With transition-state theory on r2SCAN+rVV10, we obtain for MoCl5 adsorbed on a full inhibitor layer of (dimethylamino)trimethylsilane (bound by SiMe3(NMe2) + H* → SiC3H9* + C2H7N; 0.7 per nm²) on methylated amorphous SiO2 with 2.8 Si-CH3/nm² and 1.4 OH/nm² (model of SiOCH) (cell footprint 1.45 nm²) (remark: not checked against measurements; one patch of a glass that a learned potential made; the slab may have a lower form; with estimated vibrations) a log10 of the first-order rate constant for molecular desorption in s⁻¹ at 250 °C of 12.6.